CePd2Si [Pnma, #62] / r²SCAN / nearest neighbours (Pd–Si) 2.52 Å / nearest neighbours (Ce–Pd) 2.99 Å
La4PtO7 [C2/m] / r²SCAN / nearest neighbours (Pt–O) 2.03 Å / nearest neighbours (La–O) 2.30 Å
LaYPd$_2$ [P2$_1$/m] / r²SCAN / nearest neighbours (La–Pd) 2.95 Å / nearest neighbours (Y–Pd) 2.96 Å
Mg$_3$PtAl$_3$Si$_2$ [P-62m] / r²SCAN / nearest neighbours (Al–Si) 2.57 Å / nearest neighbours (Pt–Al) 2.59 Å / nearest neighbours (Mg–Pt) 2.71 Å
Li$_3$TcH$_6$ [Pnnm] / r²SCAN / nearest neighbours (Tc–H) 1.77 Å / nearest neighbours (Li–H) 1.80 Å
La$_2$Ir$_2$Ga$_3$ [C2/m] / r²SCAN / nearest neighbours (Ir–Ga) 2.57 Å / nearest neighbours (La–Ir) 3.07 Å
CePdCd [P-62m] / r²SCAN / nearest neighbours (Pd–Cd) 2.79 Å / nearest neighbours (Ce–Pd) 3.09 Å
Rb$_5$LaMo$_4$O$_{16}$ [P2/m] / r²SCAN / nearest neighbours (Mo–O) 1.73 Å / nearest neighbours (La–O) 2.42 Å / nearest neighbours (Rb–O) 2.73 Å
Mn$_2$SnS$_4$ [P2/m] / r²SCAN / nearest neighbours (Mn–S) 2.42 Å / nearest neighbours (Sn–S) 2.70 Å
Ca$_3$PtIn$_3$Ge$_2$ [P-62m] / r²SCAN / nearest neighbours (In–Ge) 2.83 Å / nearest neighbours (Pt–In) 2.84 Å / nearest neighbours (Ca–Pt) 3.05 Å
CaSnSb [P4/nmm] / r2SCAN+rVV10 / nearest neighbours (Sn–Sb) 2.76 Å / nearest neighbours (Ca–Sb) 3.14 Å
AuSb2O6 [P42/mnm] / r²SCAN / nearest neighbours (Sb–O) 1.97 Å / nearest neighbours (Au–O) 2.15 Å
Ba$_2$Sn$_3$Ge$_2$ [C2/m] / r²SCAN / nearest neighbours (Ge–Ge) 2.47 Å / nearest neighbours (Sn–Ge) 2.75 Å / nearest neighbours (Ba–Ge) 3.47 Å
CoAuS$_2$ [R-3m] / r²SCAN / nearest neighbours (Co–S) 2.25 Å / nearest neighbours (Au–S) 2.31 Å
C2H3ClCu2N4S [C2/c] / r2SCAN+rVV10 / nearest neighbours (C–H) 1.09 Å / nearest neighbours (N–N) 1.31 Å / nearest neighbours (C–N) 1.34 Å / nearest neighbours (C–S) 1.74 Å / nearest neighbours (Cu–N) 1.95 Å / nearest neighbours (Cu–Cl) 2.34 Å
LiCdScBr$_6$ [P-31c] / r2SCAN+rVV10 / nearest neighbours (Sc–Br) 2.65 Å / nearest neighbours (Cd–Br) 2.76 Å / nearest neighbours (Li–Br) 2.78 Å